Computed values

With DFT-LDA, we obtain for rutile-phase TiO$_2$ containing 2 B in place of Ti and 1 vacant O site per 16 formula units (lowest arrangement found, stress-free, space group P1, the ideal rutile cell's axes a ≤ b) (remark: not checked against measurements; undoped rutile TiO2 comes out much too soft; includes local shifts around the defects) a mean polar displacement Δ_Ti along a of 0.015 Å, an average polar displacement of Ti along b of 0.057 Å and a mean polar displacement Δ_Ti along c of 0.034 Å.